{"compound": "a single F adatom on Zn(0001)", "method": "r²SCAN+rVV10", "closest Zn separation at the diffusion saddle point (lowest-barrier hop) [Å]": 2.08, "Δz from the clean surface's topmost atom, at the saddle point of the hop with the lowest activation energy [Å]": 1.68, "QTAIM (Bader) charge at the saddle point of the lowest-barrier hop [e]": -0.78, "magnitude of the adatom's Hirshfeld spin moment at the transition state of the lowest-barrier hop [μB]": 0.00}